First-principles data

Calculations on gaseous ZnMe(OCH2CF3) (name: methyl(2,2,2-trifluoroethoxo)zinc) with binary-encounter-Bethe (BEB) theory on G0W0 levels//ωB97X-D3(BJ) (remark: not checked against measurements) yield a peak position of the electron-impact ionization cross section of 102 eV.
Calculations on gaseous ZnCl(dmae) (name: chloro(2-dimethylaminoethoxo)zinc) with binary-encounter-Bethe (BEB) theory on G0W0 levels//ωB97X-D3(BJ) (remark: not checked against measurements) yield a peak position of the electron-impact ionization cross section of 84 eV.
Calculations on gaseous Sn(NEtMe)2 (name: bis(ethylmethylamido)tin) with binary-encounter-Bethe (BEB) theory on G0W0 levels//ωB97X-D3(BJ) (remark: not checked against measurements) yield a peak position of the electron-impact ionization cross section of 69 eV.
Calculations on gaseous Sn(NEtMe)3 (name: tris(ethylmethylamido)tin) with binary-encounter-Bethe (BEB) theory on G0W0 levels//ωB97X-D3(BJ) (remark: not checked against measurements) yield a peak position of the electron-impact ionization cross section of 70 eV.